Simulation summary

Q: What does RPBE give for a 5-atom W cluster on TiN(111), with a full layer of NH in the places of the next N (unreacted with the surface) (remark: the same calculation in r2SCAN+rVV10 missed its lab check; rests on an intact structure that is metastable against reacting with the surface; an idealized termination)?
A: The energy of the heaped or upright form less the flat-lying form is -4.83 eV.

Q: What does rev-vdW-DF2 give for a 2-atom Ni cluster on monolayer MoSe2 (unreacted with the surface) (remark: the same calculation in r2SCAN+rVV10 missed its lab check; rests on an intact structure that is metastable against reacting with the surface)?
A: The energy of the heaped or upright form less the flat-lying form is 1.16 eV.

Task: estimate the RPBE result for a supported Co_5 cluster on bare TaC(100) (adsorbed without reacting with the surface) (remark: the same calculation in r2SCAN+rVV10 missed its lab check; a larger cell may hold a lower, longer shape).
Answer: energy of the heaped or upright form less the flat-lying form -0.44 eV

Task: estimate the rev-vdW-DF2 result for a supported Mn_2 cluster on bare GaN(10-10) (adsorbed without reacting with the surface) (remark: the same calculation in r2SCAN+rVV10 missed its lab check).
Answer: energy of the heaped or upright form less the flat-lying form 1.58 eV

Q: What does HSE06+D3(BJ)//r2SCAN+rVV10 give for a 2-atom Cu cluster on hydroxylated α-Al2O3(0001), with 15.3 bridging OH per nm² (unreacted with the surface) (remark: the same calculation in r2SCAN+rVV10 missed its lab check; may include a change of the surface itself)?
A: The energy of the heaped or upright form less the flat-lying form is -0.90 eV.

Q: What does DFT (PBEsol) give for aluminum cluster containing 5 atoms, supported on iridium(111) (adsorbed without reacting with the surface) (remark: the same calculation in r2SCAN+rVV10 missed its lab check; a larger cell may hold a lower, longer shape)?
A: The energy of the heaped or upright form less the flat-lying form is 1.60 eV.

Q: What does r2SCAN+rVV10 give for 6-atom copper cluster on the (100) surface of copper (adsorbed without reacting with the surface) (remark: this method missed its lab check; a larger cell may hold a lower, longer shape)?
A: The energy of the heaped or upright form less the flat-lying form is 0.76 eV.

Task: estimate the r2SCAN+rVV10 result for a cluster of 3 W atoms on α-cristobalite SiO<sub>2</sub>(101) with 4.9 surface Cl per nm² (adsorbed without reacting with the surface) (remark: this method missed its lab check; rests on an intact structure that is metastable against reacting with the surface).
Answer: energy of the heaped or upright form less the flat-lying form -0.13 eV

Q: What does RPBE give for a supported Ti_4 cluster on bare ZrN(100) (adsorbed without reacting with the surface) (remark: the same calculation in r2SCAN+rVV10 missed its lab check; the program warned about an electronic state; its magnetic state differs between methods)?
A: The energy of the heaped or upright form less the flat-lying form is 2.01 eV.

Task: estimate the DFT (PBEsol) result for a cluster of 6 Pd atoms on adsorbate-free tetragonal W<sub>2</sub>N(001) isostructural with β-Mo<sub>2</sub>N (adsorbed without reacting with the surface) (remark: the same calculation in r2SCAN+rVV10 missed its lab check; the surface is metastable, as it has a lower form; the flat form isn't level).
Answer: energy of the heaped or upright form less the flat-lying form 1.30 eV

Task: estimate the DFT (PBEsol) result for a 5-atom Cu cluster on bare WC(0001), ending in W (unreacted with the surface) (remark: the same calculation in r2SCAN+rVV10 missed its lab check).
Answer: energy of the heaped or upright form less the flat-lying form 1.01 eV

Task: estimate the rev-vdW-DF2 result for a supported Al_6 cluster on bare MgO(100) (adsorbed without reacting with the surface) (remark: the same calculation in r2SCAN+rVV10 missed its lab check).
Answer: energy of the heaped or upright form less the flat-lying form 0.14 eV

Q: What does DFT (PBEsol) give for a 5-atom Sb cluster on bare β-Mo<sub>2</sub>N(001) (adsorbed without reacting with the surface) (remark: the same calculation in r2SCAN+rVV10 missed its lab check; a much lower form may have been missed)?
A: The energy of the heaped or upright form less the flat-lying form is 1.50 eV.

Task: estimate the r2SCAN+rVV10 result for Mn5 cluster adsorbed on graphene (adsorbed without reacting with the surface) (remark: this method missed its lab check; the flat form may be barely stable, or a saddle).
Answer: energy of the heaped or upright form less the flat-lying form -1.17 eV

Q: What does r2SCAN+rVV10 give for a 2-atom Ag nanocluster on a single-layer 1T-HfS<sub>2</sub> nanosheet (adsorbed without reacting with the surface) (remark: this method missed its lab check)?
A: The energy of the heaped or upright form less the flat-lying form is 0.24 eV.

Task: estimate the DFT (PBEsol) result for Ag_4/Si(100)-p(2×2), clean, asymmetric dimers (adsorbed without reacting with the surface) (remark: the same calculation in r2SCAN+rVV10 missed its lab check; may include a change of the surface itself).
Answer: energy of the heaped or upright form less the flat-lying form 1.08 eV